DFT results

* a single Rh adatom at a close-packed step of Au(100): GGA-PBEsol (remark: the adatom is metastable, as it's lower once it enters or rearranges the surface; functionals disagree on its spin) energy at the step's foot relative to the terrace -0.266 eV
* isolated Co adatom at the A-type step (square microfacet) of Ru(0001): RPBE energy at the step's foot relative to the terrace -0.828 eV
* Au/Al(111) (single adatom, B step, triangular microfacet): r²SCAN+rVV10 energy at the step's foot relative to the terrace -0.885 eV
* isolated Sn adatom at the A-type step (square microfacet) of Ag(111): r²SCAN+rVV10 energy at the step's foot relative to the terrace -0.861 eV